- tetragonal Fe2Ge3O8 [P43212], (100) surface, on: cation: r2SCAN+U CO adsorption energy at a metal or metalloid cation site -0.61 eV
- trigonal AlGaAg2O4 [P-3m1], (10-10) surface: r2SCAN CO adsorption energy at a metal or metalloid cation site -0.39 eV